Calculated properties

interstitial H near the interface of SiO2 on relaxed Si0.5Ge0.5(001), d = 8.6 Å from interface 1 into Si0.5Ge0.5, q = +1: 2 Si neighbours, q = -1: 1 Si neighbours by HISS (remark: one site in one model; the same calculation in HSE06 missed its lab check) -> +1/-1 trap level above the Si0.5Ge0.5 valence band edge 0.61 eV